Simulation summary

Task: estimate the r²SCAN result for Ta4Nb2AsPC4 (space group Cm).
Answer: mean distance from P to its 5 nearest neighbours 2.544 Å and mean distance from As to its 5 nearest neighbours 2.642 Å

Q: What does GGA-PBE give for Si₅Ge₃ (space group #215)?
A: The energy of formation is 0.0 eV/atom.

Q: What does LDA give for As substituting for O in Y2O3 (space group R-3c) (1 in 18)?
A: The net spin moment of the cell is 1 μB and the largest spin moment on one atom is 0.449 μB.

Task: estimate the r2SCAN+rVV10 result for a (001) slab of AgCa (space group #63) (t_film = 4.7 Å) (remark: doubtful).
Answer: density of states within about 0.2 eV of the Fermi level 0.340 states/eV per atom

Q: What does GGA-PBE give for a Zr-for-Nb substitution (Zr(Nb)) in NbTaLi₂O₆ (space group #146) (substituted fraction x = 1/4)?
A: The lattice constant a is 5.206 Å, the lattice constant c is 14.05 Å, the mean distance from the doped site to its 6 nearest neighbours is 2.098 Å and the change in volume per atom is 1.341 %.

Q: What does r²SCAN give for a (110) slab of half-Heusler magnesium silver antimonide (t_film = 11.4 Å)?
A: The work function is 4.2 eV.

Task: estimate the optB88-vdW result for a (001) slab of RuCo (t ≈ 12 Å, outermost Ru atoms replaced with Mn).
Answer: density of states within about 0.2 eV of the Fermi level 1.446 states/eV per atom, spin polarisation near the Fermi level -0.31 % and largest spin moment on one atom 3.252 μB

Task: estimate the MACE-MPA-0+D3(BJ) (machine-learned potential) result for a nanosheet of 2H-tin disulfide (space group #164) (4 layers thick).
Answer: cleavage energy 0.3 J/m2

Q: What does optB88-vdW give for a (010) slab of SnGeSeTe (space group #160) (t_film = 6.3 Å)?
A: The ionization energy is 4.7 eV.

Task: estimate the MACE-MPA-0 (machine-learned potential) result for neutral antisite Ga on the Sb sublattice (Ga(Sb)) (site 2 of 3) in GaIn₃PSb₃ (space group #25) (32-atom cell, μ_i = μ_i(pure element)).
Answer: defect formation energy 0.6 eV

Task: estimate the r²SCAN result for the (010) surface of InAl2AsBi2 (space group Cm) (6.7 Å film).
Answer: electron affinity 4.5 eV

Q: What does GGA-PBEsol give for V substituting for Mo in Na2MoO4 (space group Fd-3m) (1 in 8)?
A: The substitution energy is 1.4 eV.

Q: What does GGA-PBEsol give for BaPbSr2Hf4O12 (space group I4/mmm) (remark: doubtful)?
A: The hole mass (harmonic mean over directions) is 1.387 m_e.

Q: What does optB88-vdW give for the (110) surface of V2W3 (space group C2/m) (4.1 Å film)?
A: The work function is 4.1 eV.

Task: estimate the GGA-PBE result for a (010) slab of Nb₂Ta₃C₅ (space group #71) (t_film = 4.4 Å).
Answer: density of states within about 0.2 eV of the Fermi level 0.299 states/eV per atom

Task: estimate the SevenNet-0 (machine-learned potential) result for Y₃LaO₆ (space group #156).
Answer: energy of formation -3.5 eV/atom

Q: What does GGA-PBEsol give for a (110) slab of Sn₄Pb₂Se₃Te₃ (space group #10) (t_film = 3.8 Å)?
A: The ionization energy is 4.4 eV.

Q: What does WC give for Al₂Ga₃P₄As (space group #8) (remark: doubtful)?
A: The mean electron mass is 0.34 m_e.

Q: What does MACE-MPA-0 (machine-learned potential) give for a neutral Te-on-Cd antisite in CdHgTe2 (space group P3m1) (36-atom cell, from the pure elements)?
A: The defect formation energy is 2.0 eV.

Task: estimate the PBE+D3(BJ) result for a nanosheet of 3R-niobium diselenide (2 layers thick).
Answer: cleavage energy 0.6 J/m2

Task: estimate the PBE0@PBE result for the (10-10) surface of wurtzite GaN (space group P63mc) (11.0 Å film).
Answer: computed smallest direct gap 3.560 eV
Experimentally, bulk GaN (hexagonal, P63mc) has a band gap of 3.4 eV.

Q: What does LDA give for a nanosheet of GeC (germanium carbide) (space group #194) (2 layers thick)?
A: The cleavage energy is 0.2 J/m2.

Q: What does GGA-PBEsol give for a neutral O self-interstitial (Oᵢ) in Si₂N₂O (disilicon dinitride oxide) (space group #36) (30-atom supercell)?
A: The largest shift of a host atom is 0.661 Å.

Q: What does GGA-PBEsol give for a (001) film of ZnSnSb2 (about 14 Å thick)?
A: The work function is 4.6 eV.